Computed values

BLYP gives a neutral Mn vacancy in Mg2MnSe3 (space group Cm) (30-atom cell) (remark: not the ground state) a net spin moment of the cell of 18 μB and a largest spin moment on one atom of 4.459 μB.
DFT-LDA gives the point defect Ge<sub>P</sub> (8-fold site) in monoclinic Cd<sub>2</sub>P<sub>4</sub>Sr<sub>3</sub> (space group C2/m) (on 1 of 16 sublattice sites) (remark: doubtful) a net spin moment of the cell of 0.350 μB and a largest spin moment on one atom of 0.031 μB.
DFT (PBEsol) gives the point defect C<sub>N</sub> in trigonal AsNOTh<sub>2</sub> (space group P3m1) (on 1 of 6 sublattice sites) (remark: doubtful) a net spin moment of the cell of 0.236 μB and a largest spin moment on one atom of 0.052 μB.
PBEsol+SOC gives a neutral Mn vacancy in Cs3MnH5 (space group I4/mcm) (36-atom cell) a net spin moment of the cell of 13.01 μB, a largest spin moment on one atom of 4.095 μB and a largest orbital moment on one atom, in size of 0.013 μB.
HISS predicts that Ta substituting for Zr in a sheet of ZrTiI4 (1 in 6) has a net spin moment of the cell of 1 μB and a largest spin moment on one atom of 1.462 μB.
HSE03 gives the point defect Co<sub>Fe</sub> in trigonal Ba<sub>3</sub>Fe<sub>2</sub>NbO<sub>9</sub> (space group P-3m1) (on 1 of 4 sublattice sites) a net spin moment of the cell of 17 μB and a largest spin moment on one atom of 3.948 μB.
r2SCAN meta-GGA predicts that the point defect Se<sub>O</sub> (site 4 of 4) in monoclinic Cu<sub>2</sub>O<sub>10</sub>P<sub>2</sub>U (space group C2/m) (on 1 of 20 sublattice sites) has a net spin moment of the cell of 0.000 μB and a largest spin moment on one atom of 0.709 μB.
DD-r2SCANH predicts that the neutral point defect Sb<sub>In</sub> in rhombohedral Al<sub>3</sub>As<sub>2</sub>InSb<sub>2</sub> (space group R3m) (simulation box of 32 atoms) has a net spin moment of the cell of 0.002 μB and a largest spin moment on one atom of 0.002 μB.
r2SCAN meta-GGA gives the neutral point defect V<sub>P</sub> (site 4 of 4) in monoclinic Al<sub>7</sub>GaN<sub>4</sub>P<sub>4</sub> (space group Cm) (simulation box of 48 atoms) a net spin moment of the cell of 0.968 μB and a largest spin moment on one atom of 0.127 μB.
r2SCAN meta-GGA predicts that the point defect Bi<sub>Te</sub> in trigonal Ag<sub>2</sub>FrKTe<sub>2</sub> (space group P-3m1) (on 1 of 8 sublattice sites) (remark: doubtful: the moment doesn't fit the electron count, so bands are partly filled on this k-mesh) has a net spin moment of the cell of 0.556 μB and a largest spin moment on one atom of 0.122 μB.
r2SCAN+D3(BJ)-ATM gives the point defect Cd<sub>Tl</sub> in monoclinic InK<sub>2</sub>O<sub>4</sub>Tl (space group P2/m) (on 1 of 6 sublattice sites) a net spin moment of the cell of 1 μB and a largest spin moment on one atom of 0.179 μB.
DFT (PBEsol) gives the neutral point defect V<sub>Cr</sub> in rhombohedral CrFeGeRu (space group R3m) (simulation box of 32 atoms) (remark: doubtful) a net spin moment of the cell of 1.913 μB.